Relaxed structures from a DFT study of Cl substituting for Al at the (211) twin boundary in θ-CuAl2

They can include metastable forms and reference structures, such as a clean host or a free molecule. Learned potentials proposed many of the starting structures, and made any amorphous part.

A slab (95 Al, 1 Cl and 48 Cu atoms), relaxed in r2SCAN with the first 24 atoms held:
144
Lattice="6.8402 -4.8015 0 1.689 9.603 0 0 0 39.64" pbc="T T F"
Cu 1.571 2.317 17.955
Cu 2.416 7.118 17.955
Al 5.417 0.649 18.338
Al 6.262 5.45 18.338
Al 0.703 0.057 18.611
Al 1.547 4.858 18.611
Al 2.96 -1.743 18.666
Al 3.805 3.059 18.666
Al 6.166 -2.003 18.966
Al 7.01 2.799 18.966
Cu 3.075 0.682 19.226
Cu 3.92 5.484 19.226
Cu 1.445 2.041 20.403
Cu 2.289 6.843 20.403
Al 4.431 -0.789 20.708
Al 5.276 4.013 20.708
Al 5.963 -3.666 20.989
Al 6.808 1.135 20.989
Al 1.511 -0.405 21.178
Al 2.356 4.396 21.178
Al 3.778 1.839 21.382
Al 4.623 6.64 21.382
Cu 6.763 -1.296 21.505
Cu 7.607 3.505 21.505
Cu 6.272 -1.974 6.479
Cu 7.118 2.827 6.478
Al 3.36 1.127 6.885
Al 4.205 5.928 6.884
Al 6.204 0.476 6.982
Al 7.049 5.277 6.982
Al 1.707 3.534 7.054
Al 2.553 8.335 7.052
Al 4.051 -1.525 7.245
Al 4.897 3.276 7.245
Cu 0.912 1.219 7.473
Cu 1.757 6.02 7.472
Cu 2.39 -0.258 8.72
Cu 3.235 4.543 8.72
Al 6.267 -2.082 8.969
Al 7.112 2.719 8.968
Al 4.766 0.568 9.3
Al 5.61 5.37 9.301
Al 2.397 2.202 9.425
Al 3.241 7.004 9.424
Al 0.069 0.074 9.654
Al 0.914 4.876 9.654
Cu 3.916 -1.747 9.847
Cu 4.761 3.054 9.847
Cu 5.396 -3.219 11.072
Cu 6.241 1.583 11.071
Al 2.409 -0.238 11.268
Al 3.254 4.564 11.269
Al 0.892 2.425 11.59
Al 1.737 7.227 11.589
Al 5.388 -0.747 11.685
Al 6.232 4.054 11.686
Al 3.903 1.904 11.992
Al 4.747 6.705 11.992
Cu 0.053 0.095 12.217
Cu 0.899 4.896 12.216
Cu 2.397 3.426 13.382
Cu 3.241 8.227 13.382
Al 5.399 -3.161 13.616
Al 6.244 1.64 13.615
Al 3.896 -0.515 13.931
Al 4.74 4.286 13.932
Al 1.566 1.102 13.999
Al 2.41 5.904 13.998
Al 6.888 -1.028 14.344
Al 7.733 3.774 14.344
Cu 3.904 1.956 14.552
Cu 4.748 6.757 14.551
Cu 5.388 0.509 15.748
Cu 6.232 5.311 15.749
Al 2.401 3.473 15.912
Al 3.247 8.275 15.912
Al 6.88 -3.413 16.192
Al 7.724 1.388 16.192
Al 4.513 -1.814 16.405
Al 5.359 2.986 16.405
Al 3.06 0.781 16.674
Al 3.904 5.583 16.672
Cu 6.894 -0.931 16.895
Cu 7.739 3.87 16.895
Cu 5.307 0.257 22.737
Cu 6.148 5.056 22.737
Al 2.279 6.81 22.947
Al 1.433 2.012 22.95
Al 5.286 -2.23 23.382
Al 2.982 -0.615 23.357
Al 6.129 2.571 23.385
Al 3.823 4.187 23.358
Al 7.613 -0.13 23.698
Al 8.453 4.671 23.689
Cu 3.782 1.714 23.922
Cu 4.625 6.514 23.924
Cu 2.272 3.169 25.093
Cu 3.108 7.973 25.084
Al 5.282 0.178 25.293
Al 6.12 4.976 25.288
Al 6.772 -2.475 25.607
Al 7.612 2.316 25.607
Al 2.282 0.703 25.733
Al 3.121 5.506 25.732
Al 3.783 -1.941 26.018
Al 4.624 2.843 26.037
Cu 8.46 4.649 26.24
Cu 7.62 -0.155 26.256
Cu 5.284 -3.478 27.407
Cu 6.125 1.309 27.424
Al 3.114 7.929 27.643
Al 2.275 3.115 27.666
Al 4.619 5.253 27.94
Al 3.765 0.471 27.964
Al 6.939 3.646 28.018
Al 6.129 -1.159 28.064
Al 0.786 0.988 28.379
Al 1.638 5.769 28.398
Cu 3.766 -1.995 28.535
Cu 4.617 2.779 28.579
Cu 2.276 -0.531 29.797
Cu 3.152 4.245 29.821
Al 5.315 -3.477 29.949
Al 6.167 1.285 29.998
Al 1.613 8.219 30.161
Al 0.779 3.431 30.312
Al 4.01 6.566 30.268
Al 3.124 1.799 30.372
Al 4.625 -0.864 30.636
Al 5.552 3.936 30.624
Cu 0.784 1.007 30.934
Cu 1.658 5.72 30.964
Cu 6.081 -2.353 32.096
Cu 7.085 2.458 32.141
Al 2.468 -0.044 32.389
Al 3.304 4.517 32.444
Al 4.75 1.666 32.612
Al 7.835 4.78 32.591
Al 5.45 6.472 32.614
Al 2.725 7.295 32.605
Al 6.97 -0.06 32.69
Cu 4.636 -0.754 33.125
Cu 5.535 4.019 33.102
Cl 1.79 4.013 34.201

A slab (95 Al, 1 Cl and 48 Cu atoms), relaxed in r2SCAN with the first 24 atoms held:
144
Lattice="6.8402 -4.8015 0 1.689 9.603 0 0 0 39.64" pbc="T T F"
Cu 1.571 2.317 17.955
Cu 2.416 7.118 17.955
Al 5.417 0.649 18.338
Al 6.262 5.45 18.338
Al 0.703 0.057 18.611
Al 1.547 4.858 18.611
Al 2.96 -1.743 18.666
Al 3.805 3.059 18.666
Al 6.166 -2.003 18.966
Al 7.01 2.799 18.966
Cu 3.075 0.682 19.226
Cu 3.92 5.484 19.226
Cu 1.445 2.041 20.403
Cu 2.289 6.843 20.403
Al 4.431 -0.789 20.708
Al 5.276 4.013 20.708
Al 5.963 -3.666 20.989
Al 6.808 1.135 20.989
Al 1.511 -0.405 21.178
Al 2.356 4.396 21.178
Al 3.778 1.839 21.382
Al 4.623 6.64 21.382
Cu 6.763 -1.296 21.505
Cu 7.607 3.505 21.505
Cu 6.271 -1.975 6.479
Cu 7.116 2.826 6.478
Al 3.358 1.126 6.885
Al 4.204 5.928 6.885
Al 6.203 0.476 6.982
Al 7.047 5.276 6.984
Al 1.705 3.533 7.054
Al 2.551 8.335 7.054
Al 4.05 -1.525 7.246
Al 4.896 3.276 7.246
Cu 0.911 1.218 7.473
Cu 1.756 6.02 7.472
Cu 2.389 -0.259 8.722
Cu 3.234 4.542 8.72
Al 6.266 -2.082 8.969
Al 7.11 2.719 8.968
Al 4.765 0.568 9.301
Al 5.608 5.369 9.302
Al 2.395 2.202 9.425
Al 3.24 7.003 9.424
Al 0.068 0.074 9.655
Al 0.913 4.876 9.654
Cu 3.915 -1.747 9.848
Cu 4.76 3.054 9.848
Cu 5.395 -3.219 11.072
Cu 6.24 1.582 11.072
Al 2.408 -0.238 11.269
Al 3.252 4.564 11.268
Al 0.891 2.425 11.592
Al 1.736 7.227 11.59
Al 5.387 -0.747 11.687
Al 6.231 4.054 11.686
Al 3.902 1.904 11.992
Al 4.747 6.704 11.992
Cu 0.052 0.095 12.217
Cu 0.898 4.897 12.218
Cu 2.396 3.426 13.383
Cu 3.241 8.227 13.382
Al 5.398 -3.161 13.616
Al 6.243 1.64 13.616
Al 3.895 -0.515 13.932
Al 4.74 4.286 13.931
Al 1.566 1.102 13.999
Al 2.409 5.904 14
Al 6.887 -1.027 14.344
Al 7.732 3.774 14.345
Cu 3.903 1.956 14.551
Cu 4.748 6.757 14.552
Cu 5.386 0.509 15.75
Cu 6.232 5.31 15.749
Al 2.401 3.474 15.912
Al 3.245 8.274 15.912
Al 6.88 -3.413 16.192
Al 7.723 1.389 16.193
Al 4.513 -1.815 16.407
Al 5.358 2.986 16.405
Al 3.058 0.781 16.673
Al 3.903 5.583 16.673
Cu 6.894 -0.931 16.895
Cu 7.739 3.87 16.895
Cu 5.307 0.256 22.737
Cu 6.151 5.054 22.74
Al 1.435 2.011 22.947
Al 2.28 6.81 22.947
Al 2.984 -0.619 23.35
Al 5.288 -2.231 23.384
Al 6.132 2.568 23.383
Al 3.825 4.184 23.356
Al 7.616 -0.129 23.694
Al 8.458 4.667 23.688
Cu 3.784 1.709 23.925
Cu 4.628 6.51 23.922
Cu 2.278 3.168 25.086
Cu 3.117 7.97 25.077
Al 5.284 0.169 25.294
Al 6.123 4.966 25.29
Al 6.774 -2.484 25.61
Al 7.623 2.309 25.607
Al 2.28 0.699 25.726
Al 3.128 5.503 25.737
Al 3.785 -1.954 26.02
Al 4.63 2.84 26.038
Cu 7.622 -0.163 26.241
Cu 8.465 4.638 26.238
Cu 5.282 -3.502 27.413
Cu 6.136 1.303 27.42
Al 3.12 7.92 27.639
Al 2.28 3.121 27.655
Al 3.781 0.468 27.947
Al 6.964 3.631 28.046
Al 4.624 5.252 27.962
Al 6.145 -1.176 28.054
Al 0.779 0.976 28.37
Al 1.638 5.776 28.385
Cu 3.785 -2.009 28.535
Cu 4.619 2.782 28.572
Cu 2.29 -0.517 29.744
Cu 3.13 4.269 29.802
Al 5.284 -3.54 29.992
Al 6.158 1.288 29.967
Al 1.617 8.232 30.222
Al 0.801 3.388 30.282
Al 3.981 6.617 30.292
Al 3.132 1.796 30.369
Al 4.642 -0.892 30.618
Al 5.455 3.887 30.676
Cu 0.789 0.998 30.916
Cu 1.621 5.712 30.981
Cu 6.093 -2.367 32.139
Cu 6.998 2.488 32.147
Al 2.388 -0.274 32.307
Al 3.396 4.612 32.373
Al 6.748 0.021 32.486
Al 4.586 1.71 32.61
Al 5.39 6.601 32.642
Al 8.037 4.748 32.689
Al 2.591 7.136 32.76
Cu 4.574 -0.727 33.133
Cu 5.702 4.23 33.101
Cl 3.067 3.046 34.073

A slab (95 Al, 1 Cl and 48 Cu atoms), relaxed in r2SCAN with the first 24 atoms held:
144
Lattice="6.8402 -4.8015 0 1.689 9.603 0 0 0 39.64" pbc="T T F"
Cu 1.571 2.317 17.955
Cu 2.416 7.118 17.955
Al 5.417 0.649 18.338
Al 6.262 5.45 18.338
Al 0.703 0.057 18.611
Al 1.547 4.858 18.611
Al 2.96 -1.743 18.666
Al 3.805 3.059 18.666
Al 6.166 -2.003 18.966
Al 7.01 2.799 18.966
Cu 3.075 0.682 19.226
Cu 3.92 5.484 19.226
Cu 1.445 2.041 20.403
Cu 2.289 6.843 20.403
Al 4.431 -0.789 20.708
Al 5.276 4.013 20.708
Al 5.963 -3.666 20.989
Al 6.808 1.135 20.989
Al 1.511 -0.405 21.178
Al 2.356 4.396 21.178
Al 3.778 1.839 21.382
Al 4.623 6.64 21.382
Cu 6.763 -1.296 21.505
Cu 7.607 3.505 21.505
Cl 3.071 4.552 4.828
Cu 6.302 -1.959 6.496
Cu 7.139 2.843 6.515
Al 4.018 5.759 6.636
Al 1.85 3.573 6.735
Al 3.431 0.975 6.849
Al 6.239 0.445 7.02
Al 7.093 5.272 6.982
Al 2.606 8.307 7.032
Al 3.973 -1.776 7.223
Cu 0.993 1.246 7.414
Al 4.932 3.146 7.365
Cu 1.707 6.044 7.597
Cu 3.235 4.502 8.636
Cu 2.413 -0.29 8.71
Al 6.255 -2.113 8.955
Al 7.13 2.737 9.043
Al 4.764 0.557 9.317
Al 5.606 5.359 9.273
Al 2.4 2.202 9.354
Al 3.252 6.973 9.421
Al 0.101 0.098 9.632
Al 0.899 4.85 9.668
Cu 3.91 -1.785 9.841
Cu 4.757 3.055 9.888
Cu 5.405 -3.232 11.075
Cu 6.231 1.571 11.103
Al 3.245 4.563 11.234
Al 2.409 -0.257 11.256
Al 0.908 2.412 11.566
Al 1.744 7.215 11.595
Al 5.393 -0.77 11.682
Al 6.232 4.058 11.697
Al 3.89 1.891 11.989
Al 4.744 6.682 11.988
Cu 0.062 0.092 12.216
Cu 0.904 4.887 12.219
Cu 2.401 3.418 13.371
Cu 3.243 8.224 13.379
Al 5.401 -3.164 13.612
Al 6.246 1.64 13.622
Al 3.898 -0.517 13.926
Al 4.742 4.285 13.942
Al 1.566 1.1 14
Al 2.413 5.898 14.003
Al 6.892 -1.031 14.344
Al 7.734 3.775 14.347
Cu 3.901 1.952 14.546
Cu 4.749 6.758 14.548
Cu 5.386 0.51 15.746
Cu 6.234 5.314 15.751
Al 2.4 3.468 15.909
Al 3.245 8.274 15.91
Al 6.88 -3.412 16.191
Al 7.723 1.391 16.19
Al 4.512 -1.814 16.408
Al 5.358 2.987 16.402
Al 3.059 0.78 16.673
Al 3.901 5.582 16.667
Cu 6.895 -0.929 16.892
Cu 7.739 3.871 16.898
Cu 5.306 0.257 22.734
Cu 6.148 5.057 22.738
Al 1.433 2.01 22.949
Al 2.279 6.811 22.948
Al 5.287 -2.23 23.385
Al 2.982 -0.616 23.355
Al 6.129 2.57 23.387
Al 3.824 4.184 23.359
Al 7.613 -0.129 23.693
Al 8.455 4.67 23.689
Cu 3.782 1.71 23.924
Cu 4.625 6.512 23.927
Cu 2.272 3.165 25.09
Cu 3.111 7.974 25.082
Al 5.282 0.171 25.29
Al 6.124 4.975 25.289
Al 6.771 -2.48 25.614
Al 7.615 2.316 25.61
Al 2.287 0.697 25.738
Al 3.119 5.506 25.734
Al 3.782 -1.94 26.028
Al 4.629 2.84 26.031
Cu 7.616 -0.157 26.239
Cu 8.462 4.647 26.243
Cu 5.277 -3.484 27.409
Cu 6.125 1.3 27.428
Al 3.118 7.934 27.648
Al 2.262 3.107 27.655
Al 3.763 0.466 27.977
Al 6.945 3.642 28.028
Al 4.621 5.262 27.952
Al 6.13 -1.168 28.056
Al 0.772 0.977 28.394
Al 1.632 5.777 28.374
Cu 3.77 -2 28.56
Cu 4.611 2.778 28.565
Cu 2.27 -0.532 29.806
Cu 3.134 4.265 29.771
Al 5.317 -3.48 29.97
Al 6.13 1.294 29.994
Al 1.602 8.232 30.193
Al 0.785 3.399 30.281
Al 3.981 6.579 30.303
Al 3.104 1.808 30.373
Al 5.53 3.96 30.614
Al 4.612 -0.872 30.666
Cu 1.617 5.727 30.949
Cu 0.772 0.996 30.955
Cu 7.004 2.485 32.129
Cu 6.101 -2.343 32.153
Al 3.317 4.501 32.308
Al 2.41 -0.142 32.39
Al 6.803 0.008 32.52
Al 4.619 1.716 32.62
Al 7.8 4.776 32.607
Al 5.438 6.502 32.638
Al 2.62 7.201 32.701
Cu 5.483 4.046 33.139
Cu 4.586 -0.742 33.163

A slab (96 Al and 48 Cu atoms), relaxed in r2SCAN with the first 24 atoms held:
144
Lattice="6.8402 -4.8015 0 1.689 9.603 0 0 0 39.64" pbc="T T F"
Cu 1.571 2.317 17.955
Cu 2.416 7.118 17.955
Al 5.417 0.649 18.338
Al 6.262 5.45 18.338
Al 0.703 0.057 18.611
Al 1.547 4.858 18.611
Al 2.96 -1.743 18.666
Al 3.805 3.059 18.666
Al 6.166 -2.003 18.966
Al 7.01 2.799 18.966
Cu 3.075 0.682 19.226
Cu 3.92 5.484 19.226
Cu 1.445 2.041 20.403
Cu 2.289 6.843 20.403
Al 4.431 -0.789 20.708
Al 5.276 4.013 20.708
Al 5.963 -3.666 20.989
Al 6.808 1.135 20.989
Al 1.511 -0.405 21.178
Al 2.356 4.396 21.178
Al 3.778 1.839 21.382
Al 4.623 6.64 21.382
Cu 6.763 -1.296 21.505
Cu 7.607 3.505 21.505
Cu 6.267 -1.98 6.474
Cu 7.113 2.82 6.475
Al 3.356 1.124 6.884
Al 4.198 5.923 6.88
Al 6.2 0.469 6.981
Al 7.046 5.271 6.979
Al 1.701 3.53 7.053
Al 2.547 8.329 7.053
Al 4.047 -1.531 7.243
Al 4.892 3.275 7.24
Cu 0.908 1.215 7.471
Cu 1.752 6.014 7.471
Cu 2.387 -0.263 8.718
Cu 3.231 4.539 8.721
Al 6.264 -2.085 8.964
Al 7.108 2.717 8.965
Al 4.762 0.566 9.3
Al 5.607 5.368 9.298
Al 2.393 2.198 9.424
Al 3.239 7 9.423
Al 0.067 0.07 9.652
Al 0.91 4.873 9.654
Cu 3.915 -1.749 9.846
Cu 4.758 3.053 9.845
Cu 5.396 -3.22 11.068
Cu 6.239 1.582 11.07
Al 2.408 -0.239 11.267
Al 3.252 4.564 11.269
Al 0.89 2.426 11.591
Al 1.735 7.226 11.59
Al 5.387 -0.748 11.684
Al 6.231 4.054 11.684
Al 3.902 1.903 11.991
Al 4.748 6.705 11.991
Cu 0.053 0.094 12.215
Cu 0.896 4.896 12.217
Cu 2.397 3.426 13.382
Cu 3.241 8.227 13.381
Al 5.398 -3.162 13.614
Al 6.242 1.64 13.614
Al 3.895 -0.516 13.929
Al 4.739 4.286 13.93
Al 1.565 1.103 13.998
Al 2.41 5.904 13.998
Al 6.887 -1.029 14.344
Al 7.733 3.773 14.343
Cu 3.902 1.955 14.551
Cu 4.747 6.757 14.551
Cu 5.386 0.509 15.748
Cu 6.231 5.31 15.748
Al 2.401 3.474 15.912
Al 3.246 8.274 15.912
Al 6.879 -3.412 16.192
Al 7.723 1.389 16.192
Al 4.513 -1.815 16.404
Al 5.357 2.986 16.404
Al 3.058 0.78 16.673
Al 3.904 5.582 16.672
Cu 6.893 -0.93 16.895
Cu 7.739 3.871 16.895
Cu 5.307 0.254 22.738
Cu 6.152 5.056 22.738
Al 1.437 2.011 22.947
Al 2.282 6.813 22.946
Al 5.289 -2.232 23.385
Al 2.983 -0.616 23.352
Al 6.134 2.569 23.385
Al 3.827 4.185 23.352
Al 7.616 -0.13 23.689
Al 8.46 4.672 23.689
Cu 3.784 1.711 23.921
Cu 4.629 6.512 23.921
Cu 2.276 3.174 25.08
Cu 3.121 7.976 25.08
Al 5.282 0.172 25.291
Al 6.127 4.974 25.291
Al 6.779 -2.48 25.614
Al 7.623 2.322 25.613
Al 2.282 0.709 25.735
Al 3.127 5.51 25.735
Al 3.786 -1.953 26.025
Al 4.63 2.848 26.026
Cu 7.622 -0.154 26.242
Cu 8.467 4.647 26.242
Cu 5.283 -3.489 27.417
Cu 6.127 1.312 27.417
Al 2.286 3.128 27.644
Al 3.13 7.929 27.645
Al 6.119 -1.158 28.043
Al 3.777 0.471 27.961
Al 6.963 3.643 28.042
Al 4.622 5.273 27.961
Al 0.793 0.983 28.367
Al 1.637 5.784 28.367
Cu 3.781 -1.999 28.565
Cu 4.626 2.801 28.565
Cu 2.3 -0.526 29.794
Cu 3.145 4.277 29.791
Al 5.296 -3.508 29.982
Al 6.141 1.294 29.982
Al 0.781 3.425 30.212
Al 1.625 8.227 30.212
Al 3.152 1.791 30.337
Al 3.997 6.591 30.336
Al 4.652 -0.864 30.667
Al 5.496 3.937 30.666
Cu 0.775 0.965 30.916
Cu 1.621 5.766 30.918
Cu 6.14 -2.36 32.167
Cu 6.986 2.443 32.166
Al 2.438 -0.301 32.393
Al 3.283 4.498 32.393
Al 6.937 -0.044 32.588
Al 7.784 4.757 32.59
Al 4.592 1.699 32.651
Al 5.437 6.5 32.652
Al 1.745 2.349 32.755
Al 2.592 7.151 32.752
Cu 4.661 -0.749 33.157
Cu 5.506 4.053 33.156

A slab (96 Al and 48 Cu atoms), relaxed in r2SCAN with the first 24 atoms held:
144
Lattice="6.8402 -4.8015 0 1.689 9.603 0 0 0 39.64" pbc="T T F"
Cu 1.571 2.317 17.955
Cu 2.416 7.118 17.955
Al 5.417 0.649 18.338
Al 6.262 5.45 18.338
Al 0.703 0.057 18.611
Al 1.547 4.858 18.611
Al 2.96 -1.743 18.666
Al 3.805 3.059 18.666
Al 6.166 -2.003 18.966
Al 7.01 2.799 18.966
Cu 3.075 0.682 19.226
Cu 3.92 5.484 19.226
Cu 1.445 2.041 20.403
Cu 2.289 6.843 20.403
Al 4.431 -0.789 20.708
Al 5.276 4.013 20.708
Al 5.963 -3.666 20.989
Al 6.808 1.135 20.989
Al 1.511 -0.405 21.178
Al 2.356 4.396 21.178
Al 3.778 1.839 21.382
Al 4.623 6.64 21.382
Cu 6.763 -1.296 21.505
Cu 7.607 3.505 21.505
Al 3.369 3.884 5.451
Cu 6.077 -2.065 6.483
Cu 7.218 2.742 6.465
Al 4.351 5.932 6.811
Al 6.151 0.482 6.946
Al 3.262 1.345 6.854
Al 7.117 5.154 7.024
Al 2.633 8.305 7.026
Al 1.415 3.539 7.131
Al 3.946 -1.35 7.211
Al 5.097 3.261 7.376
Cu 1.834 5.965 7.434
Cu 0.833 1.205 7.526
Cu 3.258 4.468 8.637
Cu 2.37 -0.201 8.741
Al 6.207 -2.064 8.969
Al 7.197 2.676 8.999
Al 4.76 0.596 9.275
Al 5.6 5.36 9.314
Al 3.257 6.969 9.389
Al 2.375 2.207 9.461
Al 0.928 4.862 9.649
Al 0.056 0.069 9.678
Cu 3.892 -1.736 9.824
Cu 4.773 3.052 9.892
Cu 5.382 -3.214 11.07
Cu 6.252 1.569 11.071
Al 3.254 4.559 11.239
Al 2.405 -0.231 11.278
Al 0.874 2.424 11.624
Al 1.756 7.223 11.578
Al 5.384 -0.746 11.669
Al 6.239 4.048 11.71
Al 3.909 1.907 12.002
Al 4.736 6.706 11.983
Cu 0.049 0.098 12.222
Cu 0.911 4.889 12.208
Cu 2.402 3.433 13.392
Cu 3.239 8.225 13.383
Al 5.395 -3.158 13.613
Al 6.256 1.64 13.615
Al 3.898 -0.516 13.921
Al 4.743 4.285 13.943
Al 1.563 1.103 14.005
Al 2.409 5.903 14.005
Al 6.895 -1.026 14.342
Al 7.729 3.777 14.343
Cu 3.904 1.954 14.546
Cu 4.749 6.758 14.549
Cu 5.388 0.508 15.739
Cu 6.233 5.313 15.751
Al 2.404 3.476 15.916
Al 3.244 8.277 15.909
Al 6.877 -3.41 16.194
Al 7.722 1.388 16.194
Al 4.513 -1.815 16.407
Al 5.361 2.986 16.404
Al 3.061 0.782 16.673
Al 3.906 5.584 16.674
Cu 6.892 -0.929 16.895
Cu 7.739 3.871 16.895
Cu 5.306 0.257 22.735
Cu 6.149 5.058 22.739
Al 1.435 2.012 22.95
Al 2.28 6.812 22.949
Al 5.287 -2.228 23.384
Al 2.982 -0.614 23.354
Al 6.128 2.571 23.384
Al 3.824 4.187 23.359
Al 7.613 -0.128 23.692
Al 8.456 4.671 23.688
Cu 3.783 1.712 23.923
Cu 4.627 6.515 23.926
Cu 2.275 3.168 25.091
Cu 3.113 7.977 25.082
Al 5.284 0.174 25.291
Al 6.126 4.979 25.289
Al 6.774 -2.476 25.613
Al 7.617 2.319 25.608
Al 2.29 0.7 25.738
Al 3.121 5.509 25.733
Al 3.783 -1.937 26.027
Al 4.632 2.843 26.031
Cu 7.619 -0.153 26.239
Cu 8.465 4.651 26.242
Cu 5.28 -3.479 27.408
Cu 6.129 1.306 27.426
Al 3.122 7.94 27.648
Al 2.266 3.113 27.655
Al 4.625 5.268 27.95
Al 3.768 0.471 27.976
Al 6.949 3.646 28.027
Al 6.134 -1.163 28.055
Al 0.776 0.983 28.393
Al 1.636 5.783 28.372
Cu 3.774 -1.994 28.56
Cu 4.615 2.784 28.564
Cu 2.274 -0.525 29.806
Cu 3.139 4.272 29.771
Al 5.322 -3.474 29.969
Al 6.137 1.301 29.992
Al 1.607 8.239 30.192
Al 0.791 3.407 30.28
Al 3.986 6.585 30.303
Al 3.109 1.815 30.371
Al 5.536 3.966 30.614
Al 4.617 -0.866 30.665
Cu 1.623 5.735 30.947
Cu 0.777 1.003 30.954
Cu 7.01 2.492 32.129
Cu 6.107 -2.336 32.153
Al 3.321 4.508 32.309
Al 2.416 -0.132 32.39
Al 6.811 0.015 32.519
Al 4.626 1.723 32.616
Al 7.806 4.784 32.606
Al 5.444 6.51 32.638
Al 2.627 7.21 32.701
Cu 5.489 4.054 33.136
Cu 4.592 -0.734 33.162
